Calculated properties

brookite titanium(IV) oxide(010), 9.2 Å film by DFT (PBE) -> ionization potential (IP) 7.98 eV [expt.: TiO2 (phase not stated): ionisation energy 7.3 eV]
ordered Sc₀.₇₅In₀.₂₅N(010) [C2/m, #12], 8.0 Å film by DFT (PBE) -> ionization potential (IP) 3.77 eV